Calculated properties

| Crystal | Case | Method | Remark | Initial-state Ga 1s binding energy relative to the average for gallium in the defect-free film [eV] | Defect-induced initial-state shift in the Ga 1s binding energy of the same atom [eV] |
|---|---|---|---|---|---|
| amorphous indium gallium oxide with an atomic In:Ga ratio of 1:1 | Ga atom (bonded to 4 O; 2.54 Å from the defect) at an O vacancy with one H 3.3 Å away (charge -1; as H on metal; the missing O was bonded to 1 In and 2 Ga; the metals nearest to the vacant site are In at 1.5 Å, Ga at 1.7 Å, Ga at 2.7 Å, Ga at 3.5 Å and In at 3.7 Å) | r²SCAN | not checked against measurements; a learned potential made the glass; metals trap two of the electrons, and in HSE06 such forms are almost never as stable as charge +1; without the cell's charged background, about 0.2 eV higher per unit of positive charge; with the core hole its sign may differ | -0.15 | -0.22 |
| amorphous gallium zinc oxide with an atomic Ga:Zn ratio of 5:1 | Ga atom (bonded to 4 O; 3.57 Å from the defect) at an O vacancy holding one H (charge +1; as H on metal; the missing O was bonded to 3 Ga and 1 Zn; nearest metals Ga at 1.7 Å, Ga at 2.1 Å, Ga at 2.3 Å, Zn at 2.8 Å and Ga at 3.5 Å) | r²SCAN | not checked against measurements; a learned potential made the glass; without the cell's charged background, about 0.2 eV higher per unit of positive charge; with the core hole its sign may differ | 0.35 | 0.50 |
| amorphous mixed oxide of indium, gallium and zinc in the atomic proportions 2:3:1 | Ga atom (bonded to 4 O; 2.99 Å from the defect) at interstitial H (charge +1; as a hydroxyl; nearest metals Ga at 2.3 Å, Ga at 2.6 Å, In at 2.6 Å, In at 3.0 Å and Ga at 3.0 Å) | r²SCAN | not checked against measurements; a learned potential made the glass; without the cell's charged background, about 0.2 eV higher per unit of positive charge; with the core hole its sign may differ | 0.08 | 0.02 |
| amorphous In-Ga-Zn oxide (In:Ga:Zn = 1:4:1) | Ga atom (bonded to 5 O; 3.47 Å from the defect) at an O vacancy holding one H (charge -1; as H on metal; the missing O was bonded to 3 Ga and 1 Zn; nearest metals Ga at 1.5 Å, Ga at 1.8 Å, Zn at 2.2 Å, Ga at 2.4 Å and Zn at 3.4 Å) | r²SCAN | not checked against measurements; a learned potential made the glass; it may ionize in a larger cell; metals trap two of the electrons, and in HSE06 such forms are almost never as stable as charge +1; without the cell's charged background, about 0.2 eV higher per unit of positive charge; with the core hole its sign may differ | -0.29 | -0.13 |
| amorphous Ga2O3 | Ga atom (bonded to 5 O; 2.67 Å from the defect) at interstitial H (charge +1; as a hydroxyl; nearest metals Ga at 2.4 Å, Ga at 2.4 Å, Ga at 2.6 Å, Ga at 2.7 Å and Ga at 3.4 Å) | r²SCAN | not checked against measurements; a learned potential made the glass; without the cell's charged background, about 0.2 eV higher per unit of positive charge; with the core hole its sign may differ | 0.20 | 0.14 |
| amorphous gallium zinc oxide with an atomic Ga:Zn ratio of 2:1 | Ga atom (bonded to 4 O; 3.06 Å from the defect) at an O vacancy with one H 3.6 Å away (charge -1; as H on metal; the missing O was bonded to 2 Ga and 1 Zn; the metals nearest to the vacant site are Ga at 1.5 Å, Ga at 1.6 Å, Zn at 2.1 Å, Ga at 3.2 Å and Ga at 3.2 Å) | r²SCAN | not checked against measurements; a learned potential made the glass; metals trap two of the electrons; includes a lasting rearrangement of the glass; without the cell's charged background, about 0.2 eV higher per unit of positive charge; with the core hole its sign may differ | 0.04 | -0.04 |
| amorphous indium gallium oxide with an atomic In:Ga ratio of 1:5 | Ga atom (bonded to 5 O; 3.76 Å from the defect) at interstitial H (charge -1; as H on metal; nearest metals Ga at 1.6 Å, Ga at 2.1 Å, In at 2.9 Å, Ga at 3.0 Å and Ga at 3.0 Å) | r²SCAN | not checked against measurements; a learned potential made the glass; usually not the lowest form at this charge; without the cell's charged background, about 0.2 eV higher per unit of positive charge; with the core hole its sign may differ | -0.18 | -0.17 |
| amorphous indium gallium oxide with an atomic In:Ga ratio of 1:2 | Ga atom (neighbours O at 1.81, 1.82, 1.84 and 1.92 Å; nearest metal Ga at 2.91 Å; 2.51 Å from the defect) at interstitial H (charge +1; as a hydroxyl; nearest metals Ga at 2.5 Å, In at 2.6 Å, Ga at 2.7 Å, Ga at 2.8 Å and In at 3.2 Å) | r²SCAN | not checked against measurements; a learned potential made the glass; without the cell's charged background, about 0.2 eV higher per unit of positive charge; with the core hole its sign may differ | 0.33 | 0.43 |
| amorphous Ga-Zn oxide (Ga:Zn = 1:2) | Ga atom (bonded to 4 O; 3.49 Å from the defect) at interstitial H (charge +1; as a hydroxyl; nearest metals Ga at 2.4 Å, Zn at 2.4 Å, Zn at 2.5 Å, Zn at 2.9 Å and Zn at 3.0 Å) | r²SCAN | not checked against measurements; a learned potential made the glass; includes a lasting rearrangement of the glass; without the cell's charged background, about 0.2 eV higher per unit of positive charge; with the core hole its sign may differ | -0.11 | 0.09 |
| amorphous mixed oxide of indium, gallium and zinc in the atomic proportions 1:3:6 | Ga atom (bonded to 4 O; 3.82 Å from the defect) at interstitial H (charge -1; as H on metal; nearest metals Zn at 1.6 Å, Zn at 1.8 Å, Zn at 2.6 Å, Ga at 2.9 Å and Ga at 3.4 Å) | r²SCAN | not checked against measurements; a learned potential made the glass; usually not the lowest form at this charge; includes a lasting rearrangement of the glass; without the cell's charged background, about 0.2 eV higher per unit of positive charge; with the core hole its sign may differ | -0.04 | -0.12 |
| amorphous gallium zinc oxide with an atomic Ga:Zn ratio of 1:1 | Ga atom (bonded to 4 O; 3.79 Å from the defect) at interstitial H (charge +1; as a hydroxyl; nearest metals Zn at 2.5 Å, Ga at 2.5 Å, Ga at 2.5 Å, Ga at 2.6 Å and Zn at 2.8 Å) | r²SCAN | not checked against measurements; a learned potential made the glass; includes a lasting rearrangement of the glass; without the cell's charged background, about 0.2 eV higher per unit of positive charge; with the core hole its sign may differ | 0.16 | -0.01 |
| amorphous In-Ga-Zn oxide (In:Ga:Zn = 1:2:1) | Ga atom (bonded to 4 O; 3.84 Å from the defect) at an O vacancy (charge 0; the missing O was bonded to 1 In and 2 Ga; nearest metals Ga at 1.5 Å, Ga at 1.8 Å, In at 2.9 Å, In at 2.9 Å and Zn at 3.2 Å) | r²SCAN | not checked against measurements; a learned potential made the glass; with the core hole its sign may differ | 0.01 | -0.04 |
| amorphous In-Ga-Zn oxide (In:Ga:Zn = 3:1:2) | Ga atom (bonded to 4 O; 3.74 Å from the defect) at an O vacancy with one H 2.0 Å away (charge -1; as H on metal; the missing O was bonded to 3 In; the metals nearest to the vacant site are In at 1.7 Å, In at 1.7 Å, In at 2.2 Å, Ga at 3.6 Å and Ga at 3.6 Å) | r²SCAN | not checked against measurements; a learned potential made the glass; metals trap two of the electrons, and in HSE06 such forms are almost never as stable as charge +1; without the cell's charged background, about 0.2 eV higher per unit of positive charge; with the core hole its sign may differ | 0.46 | 0.12 |
| amorphous In-Ga-Zn oxide (In:Ga:Zn = 2:1:2) | Ga atom (bonded to 5 O; 3.89 Å from the defect) at interstitial H (charge +1; as a hydroxyl; nearest metals Ga at 2.4 Å, Zn at 2.4 Å, Ga at 2.9 Å, Zn at 3.0 Å and In at 3.3 Å) | r²SCAN | not checked against measurements; a learned potential made the glass; without the cell's charged background, about 0.2 eV higher per unit of positive charge; with the core hole its sign may differ | -0.01 | 0.09 |